W<sub>2</sub>S<sub>3</sub>Se [Cm, No. 8], two-dimensional crystal, 1 layer thick
functional: rev-vdW-DF2
remark: doubtful
electron affinity: 3.75 eV